In2Ga2SSe3 (No. 6) / r2SCAN+D3(BJ) / arithmetic mean of the Voigt and Reuss shear moduli: 16.59 GPa / isotropic Young's modulus in the Voigt–Reuss–Hill (VRH) scheme: 41.53 GPa / Hill-averaged Poisson ratio: 0.252
K2NaFeF6 (No. 225) / PBEsol+U / largest atomic spin magnetic moment: 4.273 μ_B
Sb6Se4Te5 (No. 12), two-dimensional structure, layer number N = 1 / PBEsol+D3(BJ) / ionisation energy: 4.98 eV
CoGaGe (100) (No. 129), t_film = 5.9 Å / LDA (remark: doubtful: it includes the strain energy of another functional's geometry) / E_surf: 1.52 J/m^2
InGa4N4Sb (Imm2) / PET-OMat-S (machine-learned potential) / arithmetic mean of the Voigt and Reuss shear moduli: 63.90 GPa / isotropic Young's modulus in the Voigt–Reuss–Hill (VRH) scheme: 159.6 GPa / maximum phonon frequency at Γ (simulation cell): 617.0 cm^-1 / Hill-averaged Poisson ratio: 0.248 / polycrystalline longitudinal elastic wave velocity vl: 5.523 km s⁻¹ / transverse elastic wave velocity in the polycrystal: 3.195 km s⁻¹
Ca3TaO6 (No. 148), neutral Ta vacancy (V_Ta) (site 2 of 2), vs. pure elements, 40 atoms/cell / BEEF-vdW (remark: doubtful: it includes the strain energy of another functional's geometry) / defect formation enthalpy ΔHf: 11.97 eV
CsCaMnCl6 (100) (No. 5), t_film = 13.8 Å / N12 / conduction band minimum below the vacuum level: 5.77 eV
9R-BaRuO3 (R-3m) / MS1 (remark: doubtful: it includes the strain energy of another functional's geometry) / formation energy from the elements: -1.92 eV per atom
HfN (10-10) (No. 194), t_film = 8.1 Å / PBEsol / WF: 3.85 eV; vs measured: HfN (Fm-3m): work function 3.7 eV
CaCo6Sb4 (No. 187), neutral Co vacancy (V_Co) (10-fold site), 33-atom simulation cell / BLYP / near-Fermi-level density of states (DOS, window half-width ≈ 0.4 eV): 0.942 states/eV per atom / spin polarization near EF: -15.85 % / M_tot per cell: 6.097 μ_B / largest atomic spin magnetic moment: 0.649 μ_B
YbAg2Si2 (No. 139) / OFR2 / near-Fermi-level density of states (DOS, window half-width ≈ 0.2 eV): 0.272 states/eV per atom
BaAu2GeTe4 (010) (No. 23), t_film = 15.9 Å / PBEsol / E_surf: 0.21 J/m^2